Simulation summary

At the r2SCAN with a full core hole level, an O atom (neighbours Ga at 1.84 Å (which has 4 O), Zn at 1.92 Å (5 O), Zn at 2.02 Å (4 O), Zn at 2.18 Å (4 O)) in amorphous gallium zinc oxide with an atomic Ga:Zn ratio of 2:1 (melt-quench model no. 6, without defects, 1 eV smearing, energy calibration from the experimental ZnO peak position) (remark: such values missed their lab check; a learned potential made the glass) shows an O K-edge XANES onset energy at σ = 0.25 Mb of 532.43 eV, a center of gravity of the O K-edge absorption from 528 to 548 eV of 538.95 eV, a photon energy of the 1st of 5 absorption maxima at the oxygen K edge of 534.1 eV, an O K-edge XAS peak position (peak 2 of 5) of 537.0 eV, an O K-edge absorption peak energy (3rd of 5 peaks) of 538.5 eV and an E_peak (O K-edge XAS, peak 4 of 5) of 542.7 eV.
According to HSE06 ΔSCF on r2SCAN geometries, the complex formed by a substitutional Mg impurity at the Zr site and a substitutional Ti impurity at the Zr site in m-zirconium(IV) oxide (charge 0, atom: Mg with 7 O at 2.02 to 2.38 Å, part of the defect) (remark: such values missed their lab check, which had only other elements; the frozen core may make Mg's shifts 10 to 20% too large) has a Mg 2p core-level shift with respect to Mg_Zr in the -2 charge state of 0.70 eV.
At the r2SCAN molecular dynamics level, the recoil ejection of HfF3 from the surface of reconstructed clean monoclinic HfO2(001) after O → 2 F replacement at a density of 2.8 per nm² (collective outward surface-normal recoil of 30.52 eV on HfF3 with its co-shared ligands, 4 Hf-O and 3 F-Hf substrate bonds, Hf 1.60 Å below the highest atom, 1.06 nm² cell, 0 K, one trajectory) shows a normal component of the HfF3 kinetic energy after 227.13 fs of 3.03 eV and a normal component of the HfF3 kinetic energy after 260.18 fs of 2.60 eV.
At the binary-encounter-Bethe (BEB) theory on G0W0 levels//ωB97X-D3(BJ) level, gaseous CdO (name: cadmium monoxide) (remark: not checked against measurements; spin-contaminated) shows a total electron-impact ionization cross section Q_ion(10 eV) of 0.175 Å², a total electron-impact ionization cross section Q_ion(12 eV) of 0.554 Å², a total electron-impact ionization cross section Q_ion(15 eV) of 1.32 Å², a total electron-impact ionization cross section Q_ion(20 eV) of 2.43 Å², a total electron-impact ionization cross section Q_ion(30 eV) of 4.28 Å² and a total electron-impact ionization cross section Q_ion(50 eV) of 5.96 Å².
According to r2SCAN+rVV10, the reaction Mg (adatom) + Ga (top layer) → Mg (top layer) + Ga (adatom) (an adatom's exchange into the top layer) on clean GaP(110) surface (cell cross-section 1.25 nm² parallel to the surface) has a Bader charge of the reacting Mg atom at the transition state of 1.60 e and a Bader charge of the reacting Ga atom at the transition state of 0.26 e.
According to binary-encounter-Bethe (BEB) theory on G0W0 levels//ωB97X-D3(BJ), gaseous CCl2BrI (name: bromodichloroiodomethane) (remark: not checked against measurements) has an energy of the electron-impact ionisation cross-section maximum of 63 eV.
According to DFT-r2SCAN, vanadium(IV) carbide in Fm-3m (tensile loading in the [111] direction, uniaxial stress state) (remark: run without spin, though a magnetic state lies lower at the highest stress; past the first instability in r2SCAN) has an energy relative to the unstrained structure at 25% tensile strain of 652.8 meV per atom, an energy relative to the unstrained structure at 27.5% tensile strain of 754.9 meV per atom, an energy relative to the unstrained structure at 30% tensile strain of 858.5 meV per atom, an energy relative to the unstrained structure at 32.5% tensile strain of 962.3 meV per atom, an energy relative to the unstrained structure at 35% tensile strain of 1065.5 meV per atom and an energy relative to the unstrained structure at 37.5% tensile strain of 1165.9 meV per atom.
At the DFT-HSE06 level, an O vacancy in amorphous In-Ga oxide (In:Ga = 1:2) (mean over 4 sites with 3 Ga around the O site) (remark: a learned potential made the glass; not checked against measurements) shows a lowest single-hop vacancy migration barrier, charge +2 of 0.67 eV.
At the optB88-vdW//rev-vdW-DF2 level, Al(N(CH3)2)3 adsorbed on Al-terminated RuAl(100) precovered with 22.3 Ru per nm² (1.61 nm² cell) (remark: the same calculation in rev-vdW-DF2 missed its lab check on clean surfaces; the program warned about an electronic state; the search may have missed a lower arrangement of the layer) shows an adsorption energy ΔE_ads (exothermic negative) of -4.48 eV and an adsorption energy relative to that on the clean surface (positive = destabilized) of -1.42 eV.
At the TASK on r2SCAN geometries level, wurtzite CdSe (P63mc) with I on 2.78% of the Se sites (4.9×10²⁰ cm⁻³) (periodic array of neutral dopants, at the undoped r2SCAN+rVV10 lattice, no spin-orbit coupling) (remark: not checked against measurements) shows a shift of the valence band maximum on doping, referenced to the host atomic cores of -0.024 eV, an unfolded spectral weight of the valence band maximum of 95 %, an I-projected weight of the valence-band edge of 0.5 %, a ΔEC on doping (host-core aligned) of -0.044 eV, a spectral weight retained by the conduction band edge of 99 % and an atom-projected weight of I at the conduction band edge EC of 0.6 %.
According to rev-vdW-DF2, substitutional Ta at a site 0.7 Å below the Mo(111) surface (remark: this method missed its lab check on pure metals) has an energy to replace one molybdenum atom with tantalum using the elemental solids as reservoirs of -0.20 eV and an impurity segregation energy, E(this site) − E(same site type 5.2 Å deep) of 0.17 eV.
At the r2SCAN+rVV10 on rescaled rev-vdW-DF2 geometries level, Rh in place of one W atom in the top plane of the W(100) surface (remark: the same calculation in rev-vdW-DF2 missed its lab check on pure metals; a whole plane shifted sideways, so it may depend on the slab's size) shows an energy to replace one tungsten atom with rhodium using the elemental solids as reservoirs of -1.12 eV and an impurity segregation energy, E(this site) − E(same site type 4.6 Å deep) of -1.93 eV.
At the HISS level, interstitial P in zinc-blende GaP in F-43m (net spin 0 μB at charge +1 and 1 μB at charge 0, in a metastable form at charge 0) (remark: such values missed their lab check) shows a 0 K emission peak width (FWHM) for capture of a VBM hole by the 0 charge state of 0.23 eV.
At the DFT-HSE06 level, C on O's site next to Ga on Al's site in α-Al2O3 in R-3c (charge -1, spin 1/2, about C1 symmetry, nucleus: O with 4 Al at 1.86 to 1.94 Å, 2.87 Å from the atom with the most spin) shows a ¹⁷O HFC principal value Aii (lowest in magnitude) of -6.54 MHz, a ¹⁷O HFC principal value Aii (second largest in magnitude) of -6.57 MHz, a ¹⁷O A-tensor eigenvalue of largest magnitude of -14.1 MHz and a core contribution to the ¹⁷O Fermi contact term of 1.69 MHz.
According to HISS, N on Si's site with added H near the interface of Si4O5N2 on Si(001) (7.3 Å into the Si from interface 1) (remark: one site in one model; one charge is only metastable; the passivant doesn't stay bonded at the defect; the same calculation in HSE06 missed its lab check) has a thermodynamic transition level ε(+1/0) relative to the Si valence band maximum of -0.10 eV.
At the r2SCAN ΔSCF on r2SCAN+rVV10 geometries level, an F atom (bonded to Ga) of intact adsorbed GaF3 on pristine Cu(111) (surface coverage 1.14 nm⁻²) (remark: not checked against measurements) shows a BE(F 1s) + Φ(adsorbate-free surface) − BE(F 1s, F bonded to Ga in GaF3 gas) of -4.77 eV, a F 1s BE shift, initial-state part (adsorbate-free surface WF added, reference: F bonded to Ga in gas-phase GaF3) of -2.19 eV and a F 1s BE shift due to final-state effects, referenced to F bound to Ga in GaF3 vapor (WF of the adsorbate-free surface added to the BE) of -2.58 eV.
At the PBEsol on r2SCAN geometries level, Co diffusion by exchange with a vacancy in iridium(IV) oxide in P42/mnm (substitutional on the Ir site, paired with V_Ir) shows a magnetic moment of Co at the transition state of 0.34 Bohr magnetons.
According to DFT-r2SCAN, Sn hopping between interstitial positions in boron nitride in F-43m (path: the lowest for long-range travel, charge +2) (remark: a rival form or path lies close; not checked against measurements) has an activation energy for migration under hydrostatic strain, volume change -1.5% of 7.112 eV, an activation energy for migration under hydrostatic strain, volume change +1.5% of 6.996 eV, a migration energy at -2% biaxial strain in the (001) plane for the most favorable orientation of 7.607 eV, a migration energy at +2% biaxial strain in the (001) plane for the most favorable orientation of 7.026 eV, a lowest migration barrier over all orientations with uniaxial stress along [110] giving -1% strain of 6.816 eV and a lowest migration barrier over all orientations with uniaxial stress along [110] giving +1% strain of 6.803 eV.
At the DFT-HSE06 level, the complex formed by a substitutional N impurity at the O site and H in an interstitial position in wurtzite zinc monoxide (spin-polarized, total moment 1 μB at charge state +1 and 0 μB at charge state 0, not the lowest-energy structure but a metastable one at charge state 0) (remark: one vibration describes it poorly; from an extrapolated curve; such values missed their lab check) shows a SHR in charge state +1, from the geometry of charge state 0 of 17.
At the ωB97M-V/SMD//B3LYP-D4 with 12 explicit outer waters and a learned potential's vibrations level, the aqueous conversion of [Ce(NO3)(H2O)8]³⁺ (capped square antiprismatic, singlet, ligand bound by 1 O) to [Ce(NO3)(H2O)7]³⁺ (capped square antiprismatic, singlet, ligand bound by 2 O) (balanced by liquid water; ligand, in any protonation state: nitrate) (remark: not checked against measurements; unsure by about 10 kJ/mol) shows a change in standard Gibbs free energy at 25 °C of 2.0 kJ/mol.
At the HSE06-D3(BJ)//r2SCAN+rVV10 level, the etch step (*N)3SiF + HF(g) → (*N)2SiF2 + *NH (HF breaking the Si-N back bond) on NH2/NH-terminated β-Si3N4(10-10) (4.5 NH2/nm², 4.5 NH/nm²) (computational cell spanning 1.32 nm² in the surface plane) shows a calculated Eg of the thin slab before reaction, surface states included of 4.86 eV, an energy of the highest occupied state of the initial slab, referenced to vacuum of -5.67 eV, a lowest unoccupied level of the slab relative to the vacuum level before reaction of -0.81 eV, a calculated HOMO–LUMO gap of the thin slab at the transition state, including surface states of 5.02 eV and a calculated post-reaction thin-slab bandgap (products adsorbed, surface states included) of 4.75 eV.
At the r2SCAN on HSE06 geometries level, Ir on Si's site in 4H-SiC in P63mc (4H polytype, charge 0, spin 1/2, on the hexagonal site of Si, about Cs symmetry, nucleus: Si with 4 C at 1.86 to 1.88 Å, 3.11 Å from the atom with the most spin, mean of 2 alike) (remark: the isotropic part lacks core polarization) shows a ²⁹Si a_iso of -24.8 MHz and an anisotropic ²⁹Si hyperfine constant b (A∥ = a + 2b) of -1.58 MHz.
At the DFT-HSE06 level, Fe-doped wurtzite AlN with Fe on 25% of cation sites (cell and ions relaxed to zero stress, single Al36Fe12N48 SQS cell) (remark: the same calculation in r2SCAN+rVV10 missed its lab check; an electronic state is unsure) shows a high-frequency relative permittivity ε∞ perpendicular to c of 4.90 and a high-frequency dielectric constant parallel to the c axis of 5.16.
At the RPBE//rev-vdW-DF2 level, Ru(acac)2(CO)2 adsorbed on Ru(10-15) precovered with 8.9 H per nm² (1.69 nm² cell, acac: acetylacetonate) (remark: the same calculation in rev-vdW-DF2 missed its lab check on clean surfaces; an adsorbed state may be short-lived; it binds differently on the clean surface) shows an adsorption energy relative to that on the clean surface (positive = destabilized) of 1.25 eV.
According to rev-vdW-DF2, the reaction TaCl* → Ta* + Cl* on Al-terminated Al3Ta(110) precovered with 17.2 Al per nm² (1.4 nm² cell) (remark: this method missed its lab check on clean surfaces' barriers; a lower path, on which other bonds change too, may exist) has an ETS(covered) − ETS(clean), both relative to the gas phase of 0.12 eV.
At the optB88-vdW//rev-vdW-DF2 level, SiH3 adsorbed on Si-terminated NiSi2(111) precovered with 9.5 Cl per nm² (1.15 nm² of surface per periodic cell) (remark: the same calculation in rev-vdW-DF2 missed its lab check on clean surfaces; the surface itself rearranges; the layer rearranges into a higher form than its reference, and a lower one may exist) shows a formation energy referenced to gas-phase SiH4 and H2 of 0.38 eV and an adsorption energy relative to that on the clean surface (positive = destabilized) of 1.05 eV.
According to DFT-r2SCAN, a Ga atom (bonded to 5 O at 1.82 to 2.03 Å) in amorphous indium gallium oxide with an atomic In:Ga ratio of 1:5 (quenched structure 5, no defects) (remark: such values missed their lab check; a learned potential made the glass) has a C_Q(⁷¹Ga) of -12.2 MHz and a quadrupolar asymmetry of 0.58.
At the DFT-r2SCAN level, Sc replacing Ga at a screw-type threading dislocation with a c-type Burgers vector in gallium mononitride in P63mc (b = [0001], line direction [0001], lowest-energy core found, one defect every 10.4 Å along the line) (remark: this method missed its lab check in Si) shows a defect–dislocation binding energy at EF = EV + 1.02 eV, positive for attraction of 0.91 eV and a defect–dislocation binding energy at EF = EV + 2.25 eV, positive for attraction of 0.91 eV.
According to DFT-PBEsol, the band of the rock of GeH2 bonded to two Ge (mixed with the rock of GeH3 bonded to Ge; one mode per cell) at the reacting site after the step Ge2H6(g) → Ge2H5* + H* (at the two atoms of one dimer (bare Ge and bare Ge)) on otherwise H-covered Si(001)-2×1 (2.4 nm² cell) (remark: not checked against measurements; the product may have lower forms; rough, from few k-points) has an infrared band strength per cell, summed over the two in-plane axes of 4.7 km/mol.
At the ωB97M-V//ωB97X-D3(BJ) level, the reactant complex of the gas-phase ligand exchange NbF5 + SiCl(CH3)3 → NbClF4 + SiF(CH3)3 (singlet) (remark: not checked against measurements) shows a H − H(separated reactants) at 298 K of -42.7 kJ/mol.
According to r2SCAN+rVV10 on rev-vdW-DF2 geometries, an ordered monolayer of the amine C6H7N (R-NH2 → RNH2*, R = phenyl) on bare tetragonal SrTiO3(001), SrO-ended (3.3 molecules/nm², 1 per cell) (remark: not checked against measurements) has a SAM formation energy per molecule vs the unfunctionalized surface and gas-phase precursor (negative if exothermic) of -1.18 eV.
At the r2SCAN with a full core hole level, an O atom (neighbours Zn at 1.93 Å (which has 3 O), In at 2.11 Å (5 O), In at 2.14 Å (5 O); 3.42 Å from the defect) at an O vacancy (charge +2; the missing O was bonded to 2 Ga and 1 Zn; nearest metals Ga at 2.2 Å, Zn at 2.3 Å, Ga at 2.6 Å, Zn at 3.0 Å and Ga at 3.3 Å) in amorphous InGaZnO4 of low density (5.24 g/cm³) (1 eV broadening, energy scale calibrated to ZnO's measured peak) (remark: not checked against measurements; a learned potential made the glass; the structure isn't a minimum in HSE06; includes a lasting rearrangement of the glass) shows an O K-edge absorption cross section at the 1st of 4 peaks of 0.88 Mb, a cross section at the 2nd of 4 maxima in the O K-edge NEXAFS of 0.58 Mb, a σ_peak (O K-edge XAS, peak 3 of 4) of 0.72 Mb and an O K-edge NEXAFS peak height (absolute cross section, 4th of 4 peaks) of 0.60 Mb.